With GGA-PBEsol, we obtain for Cs2SnCl2At2 [I4/mmm] a bulk modulus of 15 GPa.

With GGA-PBEsol, we obtain for ZrCu₃S₄ [P4̄3m, #215] (on the lattice of ZrAg3S4) a bulk modulus of 11 GPa.

Calculations on RuCuAl₂ [P4/mmm, #123] with PET-OMat-S (machine-learned potential) yield a bulk modulus of 154 GPa.

With PET-OMat-S (machine-learned potential), we obtain for BaPtTeS₆ [P3̄1m, #162] a bulk modulus of 35 GPa.

Calculations on LaMn₃O₄ [Pm3̄n, #223] with GGA-PBEsol yield a bulk modulus of 116 GPa.

With SevenNet-0 (machine-learned potential), we obtain for NaLi₅Se₆ [R32, #155] a bulk modulus of 23 GPa.

Calculations on Nb4Mo2Si3Ge [Immm] with PET-OMat-S (machine-learned potential) yield a bulk modulus of 194 GPa.

Calculations on Zr₄Ni₄Si₃Ge [Pm, #6] with PET-OMat-S (machine-learned potential) yield a bulk modulus of 157 GPa.

Calculations on Ga₄NP₂Sb [Pmm2, #25] with PET-MAD-S 1.6 (machine-learned potential) yield a bulk modulus of 84 GPa.

Calculations on Mg₄Ta₂Ni₃Pd₃ [P4/mmm, #123] (on the lattice of Mg4Ta2Pd3Pt3) with HSE yield a bulk modulus of 85 GPa.

Calculations on SrMnAs [P4/nmm, #129] (at 4.5 GPa) with GGA-PBEsol yield a bulk modulus of 46 GPa.

With PET-OMAD-S (machine-learned potential), we obtain for beta-molybdenum digermanide a bulk modulus of 169 GPa.